Simulation summary

MACE-MPA-0+D3(BJ) (machine-learned potential) run on caesium metaphosphate (CsPO3) (Immm, no. 71) finished: volume = 22.6 Å³/atom